DFT results

β-Si3N4 (P63/m), S on N's site, 2c (on the threefold axis) N site, charge +1, no free-carrier scattering, averaged over directions by r²SCAN + T-matrix and Boltzmann transport (remark: this method missed its lab check on dopants that give free carriers; the defect's scattering is probably a little low; this method makes the pure crystal's conductivity far too high) -> lattice thermal conductivity at 300 K for a defect concentration of 1 × 10¹⁷ cm⁻³ 205 W/(m K), 300 K lattice thermal conductivity at a defect density of 1E18 cm-3 202 W/(m K), lattice thermal conductivity at 300 K for a defect concentration of 1 × 10¹⁹ cm⁻³ 185 W/(m K), phononic thermal conductivity at 300 K with 1 × 10²⁰ defects per cubic centimeter 124 W/(m K), κ<sub>L</sub> at 300 K with 1 × 10²¹ defects/cm³ 57.9 W/(m K)
beta-Ga<sub>2</sub>O<sub>3</sub> (C2/m, #12), nitrogen incorporated on the oxygen sublattice (N<sub>O</sub>), 3-fold O site (bonded to 2 tetrahedral Ga), q = +1, off-site N, without phonon–carrier scattering, defect density 1e20 cm⁻³, lattice constants a > c > b by HSE06 (partly with r²SCAN force constants) + T-matrix and Boltzmann transport (remark: the same calculation in r2SCAN missed its lab check on dopants that give free carriers; the defect's scattering is probably a little low) -> lattice thermal conductivity along the a axis at 300 K 11.4 W/(m K), κ<sub>L</sub> along b at 300 K 17.7 W/(m K), lattice thermal conductivity κ<sub>L</sub> along c* at 300 K 15.2 W/(m K)
BN (F-43m, #216), germanium incorporated on the boron sublattice (Ge<sub>B</sub>), defects of charge +1, ignoring scattering from mobile carriers by HSE06 (partly with r²SCAN force constants) + T-matrix and Boltzmann transport (remark: the same calculation in r2SCAN missed its lab check on dopants that give free carriers; the defect's scattering is probably a little low; from a small supercell, whose images affect the defect strongly) -> lattice thermal conductivity at 300 K for a defect concentration of 1 × 10¹⁷ cm⁻³ 900 W/(m K), 300 K lattice thermal conductivity at a defect density of 1E18 cm-3 863 W/(m K), lattice thermal conductivity at 300 K for a defect concentration of 1 × 10¹⁹ cm⁻³ 702 W/(m K), phononic thermal conductivity at 300 K with 1 × 10²⁰ defects per cubic centimeter 373 W/(m K), κ<sub>L</sub> at 300 K with 1 × 10²¹ defects/cm³ 118 W/(m K)
β-SiC, yttrium incorporated on the carbon sublattice (Y<sub>C</sub>), off-centre Y configuration with q = +3, phonon–electron scattering omitted by r²SCAN + T-matrix and Boltzmann transport (remark: this method missed its lab check on dopants that give free carriers; the defect's scattering is probably a little low; may not be converged in the phonon mesh; rough, as it's largely extrapolated to long waves) -> κ<sub>L</sub> at 300 K with 1 × 10²¹ defects/cm³ 49.7 W/(m K)
zinc-blende AlP, V_Al, q = -3, defect density 1×10²⁰ cm⁻³, without phonon-carrier scattering by PBEsol (partly with r²SCAN force constants) + T-matrix and Boltzmann transport (remark: the same calculation in r2SCAN missed its lab check on dopants that give free carriers; the defect's scattering is probably a little low; the change in the bonds probably reaches beyond the atoms calculated; a lower structure may have been missed; this charge state may not be the stable one) -> lattice thermal conductivity κ<sub>L</sub> at 300 K for a boundary mean free path of 20 nm 8.14 W/(m K), lattice thermal conductivity κ<sub>L</sub> at 300 K for a boundary mean free path of 100 nm 14.2 W/(m K), lattice thermal conductivity κ<sub>L</sub> at 300 K for a boundary mean free path of 1000 nm 23.0 W/(m K)
cubic diamond (C), interstitial titanium (Ti<sub>i</sub>), uncharged by HSE06 (partly with r²SCAN force constants) + T-matrix and Boltzmann transport (remark: the same calculation in r2SCAN missed its lab check; from a small supercell, whose images affect the defect strongly) -> lattice thermal conductivity at 300 K for a defect concentration of 1 × 10¹⁷ cm⁻³ 2590 W/(m K), 300 K lattice thermal conductivity at a defect density of 1E18 cm-3 2360 W/(m K), lattice thermal conductivity at 300 K for a defect concentration of 1 × 10¹⁹ cm⁻³ 1460 W/(m K), phononic thermal conductivity at 300 K with 1 × 10²⁰ defects per cubic centimeter 551 W/(m K)
zinc-blende GeSi (F-43m, #216), gallium incorporated on the germanium sublattice (Ga<sub>Ge</sub>), ordered cell, defect charge -1, defect density 1e20 cm⁻³, scattering by free carriers not included by r²SCAN + T-matrix and Boltzmann transport (remark: this method missed its lab check on dopants that give free carriers; the real, disordered material conducts heat much less well) -> lattice thermal conductivity κ<sub>L</sub> at 300 K for a boundary mean free path of 20 nm 10.0 W/(m K), lattice thermal conductivity κ<sub>L</sub> at 300 K for a boundary mean free path of 100 nm 26.9 W/(m K), lattice thermal conductivity κ<sub>L</sub> at 300 K for a boundary mean free path of 1000 nm 64.5 W/(m K)
wurtzite AlN (P63mc), interstitial Ta, charge +5, no free-carrier scattering, 1e20 defects/cm³, averaged over directions by PBEsol (partly with r²SCAN force constants) + T-matrix and Boltzmann transport (remark: the same calculation in r2SCAN missed its lab check on dopants that give free carriers; the defect's scattering is probably a little low) -> lattice thermal conductivity κ<sub>L</sub> at 300 K for a boundary mean free path of 20 nm 19.1 W/(m K), lattice thermal conductivity κ<sub>L</sub> at 300 K for a boundary mean free path of 100 nm 31.0 W/(m K), lattice thermal conductivity κ<sub>L</sub> at 300 K for a boundary mean free path of 1000 nm 42.6 W/(m K)
zinc-blende InAs, chlorine incorporated on the arsenic sublattice (Cl<sub>As</sub>), defects of charge +2, ignoring scattering from mobile carriers by HSE06 (partly with r²SCAN force constants) + T-matrix and Boltzmann transport (remark: the same calculation in r2SCAN missed its lab check on dopants that give free carriers; the defect's scattering is probably a little low) -> lattice thermal conductivity at 300 K for a defect concentration of 1 × 10¹⁷ cm⁻³ 27.1 W/(m K), 300 K lattice thermal conductivity at a defect density of 1E18 cm-3 25.7 W/(m K), lattice thermal conductivity at 300 K for a defect concentration of 1 × 10¹⁹ cm⁻³ 19.8 W/(m K), phononic thermal conductivity at 300 K with 1 × 10²⁰ defects per cubic centimeter 10.5 W/(m K), κ<sub>L</sub> at 300 K with 1 × 10²¹ defects/cm³ 4.32 W/(m K)
AlSb (F-43m), interstitial H, charge -1, no free-carrier scattering by PBEsol (partly with r²SCAN force constants) + T-matrix and Boltzmann transport (remark: the same calculation in r2SCAN missed its lab check on dopants that give free carriers; the defect's scattering is probably a little low) -> lattice thermal conductivity at 300 K for a defect concentration of 1 × 10¹⁷ cm⁻³ 40.7 W/(m K), 300 K lattice thermal conductivity at a defect density of 1E18 cm-3 40.3 W/(m K), lattice thermal conductivity at 300 K for a defect concentration of 1 × 10¹⁹ cm⁻³ 36.7 W/(m K), phononic thermal conductivity at 300 K with 1 × 10²⁰ defects per cubic centimeter 23.4 W/(m K), κ<sub>L</sub> at 300 K with 1 × 10²¹ defects/cm³ 9.90 W/(m K)
3C-GaP, lanthanum incorporated on the gallium sublattice (La<sub>Ga</sub>), 1 × 10²⁰ neutral defects per cubic centimeter by r²SCAN + T-matrix and Boltzmann transport (remark: this method missed its lab check; rough, as an atom is too loosely held to be harmonic) -> LTC at 300 K with the defect modelled solely by its mass difference ΔM 47.8 W/(m K), κ<sub>lat</sub> at 300 K with the defect modeled as a pure force-constant perturbation 29.3 W/(m K)
ZnInGaO<sub>4</sub> (R3m, #160), V_O, orientationally averaged, ordered configuration, Ga1Zn3-coordinated O site, defect charge +2, 1×10²⁰ defects per cm³, scattering by free carriers not included by HSE06 (partly with r²SCAN force constants) + T-matrix and Boltzmann transport (remark: the same calculation in r2SCAN missed its lab check on dopants that give free carriers; the defect's scattering is probably a little low; the real, disordered material conducts heat much less well; a lower structure may have been missed; this charge state may not be the stable one) -> lattice thermal conductivity κ<sub>L</sub> at 300 K for a boundary mean free path of 20 nm 4.79 W/(m K), lattice thermal conductivity κ<sub>L</sub> at 300 K for a boundary mean free path of 100 nm 7.70 W/(m K), lattice thermal conductivity κ<sub>L</sub> at 300 K for a boundary mean free path of 1000 nm 12.5 W/(m K)
alpha-GaN, gold incorporated on the gallium sublattice (Au<sub>Ga</sub>), q = +1, S = 3/2, without phonon–carrier scattering, n<sub>def</sub> = 1×10²⁰ cm⁻³ by r²SCAN + T-matrix and Boltzmann transport (remark: this method missed its lab check on dopants that give free carriers; the defect's scattering is probably a little low; leaves out scattering by the defect's spin or reorientation) -> κ<sub>lat</sub> perpendicular to c at 300 K 86.9 W/(m K), lattice thermal conductivity along the c axis at 300 K 86.5 W/(m K)
cubic BAs (F-43m), H on As's site, charge -1, 1 unpaired electron, H relaxed off the site, no free-carrier scattering by r²SCAN + T-matrix and Boltzmann transport (remark: this method missed its lab check on dopants that give free carriers; leaves out scattering by the defect's spin or reorientation) -> lattice thermal conductivity at 300 K for a defect concentration of 1 × 10¹⁷ cm⁻³ 1410 W/(m K), 300 K lattice thermal conductivity at a defect density of 1E18 cm-3 1100 W/(m K), lattice thermal conductivity at 300 K for a defect concentration of 1 × 10¹⁹ cm⁻³ 403 W/(m K), phononic thermal conductivity at 300 K with 1 × 10²⁰ defects per cubic centimeter 106 W/(m K)
zinc-blende InP (F-43m, #216), manganese incorporated on the indium sublattice (Mn<sub>In</sub>), q = -1, S = 5/2, without phonon–carrier scattering, n<sub>def</sub> = 1×10²⁰ cm⁻³ by PBEsol (partly with r²SCAN force constants) + T-matrix and Boltzmann transport (remark: the same calculation in r2SCAN missed its lab check on dopants that give free carriers; leaves out scattering by the defect's spin or reorientation; the change in the bonds probably reaches beyond the atoms calculated) -> LTC at 300 K with the defect modelled solely by its mass difference ΔM 34.5 W/(m K)
wurtzite ZnO (P63mc), vacancy on Zn's site, charge -2, no free-carrier scattering, 1e20 defects/cm³ by HSE06 (partly with r²SCAN force constants) + T-matrix and Boltzmann transport (remark: the same calculation in r2SCAN missed its lab check on dopants that give free carriers; the defect's scattering is probably a little low; a lower structure may have been missed; this charge state may not be the stable one; rough, as an atom is too loosely held to be harmonic) -> κ<sub>lat</sub> perpendicular to c at 300 K 25.3 W/(m K), lattice thermal conductivity along the c axis at 300 K 27.1 W/(m K)
monoclinic ZrO2 (P21/c), Mg on Zr's site, charge -2, no free-carrier scattering, 1e20 defects/cm³, averaged over directions by r²SCAN + T-matrix and Boltzmann transport (remark: this method missed its lab check on dopants that give free carriers; the host's anharmonic force constants fit less well than usual) -> LTC at 300 K with the defect modelled solely by its mass difference ΔM 10.4 W/(m K)
c-Si, iron at a substitutional site (Fe<sub>Si</sub>), 1 × 10²⁰ cm⁻³ defects in the -1 charge state, 1 unpaired electron each, excluding scattering by free carriers by r²SCAN + T-matrix and Boltzmann transport (remark: this method missed its lab check on dopants that give free carriers; leaves out scattering by the defect's spin or reorientation; rough, as its electronic state depends on the k-points) -> LTC at 300 K with the defect modelled solely by its mass difference ΔM 124 W/(m K), κ<sub>lat</sub> at 300 K with the defect modeled as a pure force-constant perturbation 47.0 W/(m K)
α-Al2O3 (R-3c), Pb on Al's site, charge +1, no free-carrier scattering, 1e20 defects/cm³, averaged over directions by HSE06 (partly with r²SCAN force constants) + T-matrix and Boltzmann transport (remark: the same calculation in r2SCAN missed its lab check on dopants that give free carriers; the defect's scattering is probably a little low; may not be converged in the phonon mesh) -> lattice thermal conductivity κ<sub>L</sub> at 300 K for a boundary mean free path of 20 nm 10.6 W/(m K), lattice thermal conductivity κ<sub>L</sub> at 300 K for a boundary mean free path of 100 nm 15.6 W/(m K), lattice thermal conductivity κ<sub>L</sub> at 300 K for a boundary mean free path of 1000 nm 20.8 W/(m K)
zinc-blende GaAs (F-43m, #216), nitrogen incorporated on the arsenic sublattice (N<sub>As</sub>), 1 × 10²⁰ neutral defects per cubic centimeter by PBEsol (partly with r²SCAN force constants) + T-matrix and Boltzmann transport (remark: the same calculation in r2SCAN missed its lab check) -> LTC at 300 K with the defect modelled solely by its mass difference ΔM 31.4 W/(m K), κ<sub>lat</sub> at 300 K with the defect modeled as a pure force-constant perturbation 29.1 W/(m K)
wurtzite InN (P6<sub>3</sub>mc, #186), germanium incorporated on the indium sublattice (Ge<sub>In</sub>), direction-averaged, q = +1, n<sub>def</sub> = 1e20 cm⁻³, carrier-phonon scattering not included by r²SCAN + T-matrix and Boltzmann transport (remark: this method missed its lab check on dopants that give free carriers; the defect's scattering is probably a little low) -> κ<sub>lat</sub> at 300 K with the defect modeled as a pure force-constant perturbation 78.7 W/(m K)
Ge-I, carbon at a substitutional site (C<sub>Ge</sub>), 1 × 10²⁰ neutral defects per cubic centimeter by HSE06 (partly with r²SCAN force constants) + T-matrix and Boltzmann transport (remark: the same calculation in r2SCAN missed its lab check) -> lattice thermal conductivity κ<sub>L</sub> at 300 K for a boundary mean free path of 20 nm 7.21 W/(m K), lattice thermal conductivity κ<sub>L</sub> at 300 K for a boundary mean free path of 100 nm 14.8 W/(m K), lattice thermal conductivity κ<sub>L</sub> at 300 K for a boundary mean free path of 1000 nm 27.8 W/(m K)
zinc-blende AlAs (F-43m), Sb on Al's site, neutral, 1e20 defects/cm³ by HSE06 (partly with r²SCAN force constants) + T-matrix and Boltzmann transport (remark: the same calculation in r2SCAN missed its lab check; from a small supercell, whose images affect the defect strongly; the force constants are rough) -> lattice thermal conductivity κ<sub>L</sub> at 300 K for a boundary mean free path of 20 nm 6.35 W/(m K), lattice thermal conductivity κ<sub>L</sub> at 300 K for a boundary mean free path of 100 nm 11.5 W/(m K), lattice thermal conductivity κ<sub>L</sub> at 300 K for a boundary mean free path of 1000 nm 16.2 W/(m K)
periclase (MgO), lead incorporated on the magnesium sublattice (Pb<sub>Mg</sub>), 1 × 10²⁰ neutral defects per cubic centimeter by r²SCAN + T-matrix and Boltzmann transport (remark: this method missed its lab check) -> LTC at 300 K with the defect modelled solely by its mass difference ΔM 41.3 W/(m K), κ<sub>lat</sub> at 300 K with the defect modeled as a pure force-constant perturbation 39.2 W/(m K)
rutile SnO<sub>2</sub> (P4<sub>2</sub>/mnm, #136), scandium incorporated on the tin sublattice (Sc<sub>Sn</sub>), direction-averaged, q = -1, n<sub>def</sub> = 1e20 cm⁻³, carrier-phonon scattering not included by r²SCAN + T-matrix and Boltzmann transport (remark: this method missed its lab check on dopants that give free carriers; the defect's scattering is probably a little low) -> lattice thermal conductivity κ<sub>L</sub> at 300 K for a boundary mean free path of 20 nm 11.2 W/(m K), lattice thermal conductivity κ<sub>L</sub> at 300 K for a boundary mean free path of 100 nm 21.2 W/(m K), lattice thermal conductivity κ<sub>L</sub> at 300 K for a boundary mean free path of 1000 nm 33.4 W/(m K)
bixbyite In<sub>2</sub>O<sub>3</sub>, magnesium incorporated on the indium sublattice (Mg<sub>In</sub>), In site with C2 symmetry, charge state +1, free-carrier scattering neglected, defect concentration 1 × 10²⁰ cm⁻³ by r²SCAN + T-matrix and Boltzmann transport (remark: this method missed its lab check on dopants that give free carriers; the defect's scattering is probably a little low) -> lattice thermal conductivity κ<sub>L</sub> at 300 K for a boundary mean free path of 20 nm 3.35 W/(m K), lattice thermal conductivity κ<sub>L</sub> at 300 K for a boundary mean free path of 100 nm 5.42 W/(m K), lattice thermal conductivity κ<sub>L</sub> at 300 K for a boundary mean free path of 1000 nm 9.08 W/(m K)